Calculated properties

Crystal, Method, Work of separation [J/m²], Shortest distance across [Å], Interface dipole [eV]
hexagonal BeO(10-10) grown on tetragonal Bi2O2Se(112), r²SCAN+rVV10, 0.484, 1.77, 0.287